Simulation summary

Within r2SCAN, a neutral zirconium antisite on the iridium site (ZrIr) in Ir2ZrCa [P4/mmm, No. 123] (simulation box of 32 atoms) is found to have a density of states N(E) averaged over approximately E_F ± 0.4 eV of 0.464 states/eV per atom.
A substitutional hydrogen impurity at the oxygen site (HO) (6-fold site) in T′-phase CuLa2O4 (1-in-20 replacement) was studied in r2SCAN, where its density of states N(E) averaged over approximately E_F ± 0.4 eV equals 0.109 states/eV per atom.